ferroelectric Pca2_1 Hf<sub>0.5</sub>Zr<sub>0.5</sub>O<sub>2</sub>(111) film sandwiched between Ru(0001) electrodes under short-circuit conditions, 6 cation planes thick, ordered alloy, hcp Ru strained to fit the film, abrupt single-domain model, polarization counted from cubic fluorite, with Hf in place of all the outermost cations at its top interface, polarized away from the top interface | RPBE on r2SCAN+rVV10 geometries (remark: not checked against measurements) | change in electron barrier height at the top interface relative to the stoichiometric interface: -0.07 eV
the reaction Si2H6* → SiH3SiH2* + H* on Mo(321) precovered with 5.4 Si per nm², 1.11 nm² cell | harmonic transition-state theory on r2SCAN+rVV10//rev-vdW-DF2 (remark: the same calculation in rev-vdW-DF2 missed its lab check on clean surfaces' barriers; a bond is so stretched that an adsorbate may be little more than its pieces) | log10(k<sub>rev</sub>/s⁻¹) at 300 °C, per site at unit coverages: 4.6
additional Cl atom in a-Ta<sub>4</sub>N, one cell, maximum saddle on the easiest long-range path, surrounding Ta at 2.26, 2.26, 2.40, 2.44 Å, zero-point energy excluded | PBEsol on rescaled r2SCAN geometries (remark: not checked against measurements; a most stable site has a host atom moved to another place, and a lower one may have been missed; for H in metallic glasses such barriers are mostly above the measured ones; a learned potential made the glass) | diffusion activation energy: 2.36 eV
molybdenum monocarbide (MoC) [P-6m2], Ni<sub>i</sub> migration | optB86b-vdW on r2SCAN geometries (remark: not checked against measurements) | barrier to migration parallel to the (001) plane: 2.53 eV | upper bound on the migration barrier for three-dimensional diffusion: 4.49 eV | highest saddle-point energy along the Ni diffusion path relative to bulk Ni: 7.49 eV
grain-boundary diffusion of Ta along the (11-22)[1-100] symmetric tilt boundary of hcp Ru | PBEsol (remark: the same calculation in r2SCAN missed its lab check) | migration barrier of the Ta_Ru–V_Ru complex in the [1-100] direction: 2.24 eV | migration barrier of the Ta_Ru–V_Ru complex in the [11-2-3] direction: 1.64 eV
the second transition state in the aqueous cleavage of the Si-N bond of Si(OH)2F-NHSiH3 (a cluster model of silicon nitride) by H3PO4 with H3O⁺, 3 further explicit waters, etchant at 1 mol/L, its parts already together, associative path; at this point: Si-N breaks and 2 H transfers | ωB97M-V/SMD//B3LYP-D4 | Wiberg bond order between the central Si and the leaving N: 0.20 | charge of the central Si in Knizia's intrinsic atomic orbital scheme: 1.97 e | charge of the departing N atom in the intrinsic atomic orbital basis: -0.99 e
Si(111), with one F on each top Si atom, after adsorbing 10.4 F per nm², removal of one surface atom as SiF4(g), 1.15 nm² cell | RPBE//r2SCAN+rVV10 (remark: not checked against measurements; a rebuilt layer, which a real surface needn't reach; an upper bound) | energy of removal at the most favourable site found, using surface ligands where any are needed: -0.55 eV
amorphous In-Zn oxide (In:Zn = 1:1), O atom (bonded to 3 In; 3.32 Å from the defect) at an O vacancy (charge 0; the missing O was bonded to 4 In; nearest metals In at 1.4 Å, In at 2.0 Å, In at 2.4 Å, In at 2.5 Å and Zn at 3.3 Å) | HSE06 on r2SCAN geometries (remark: such values missed their lab check; a learned potential made the glass) | ¹⁷O quadrupolar coupling constant C_Q: 6.48 MHz